Simulation summary

| compound | space group | theory | calculated bandgap [eV] |
|---|---|---|---|
| Li$_{10}$Lu$_{10}$O$_{19}$ | P2, monoclinic | DFT-HSE06 | 2.3 |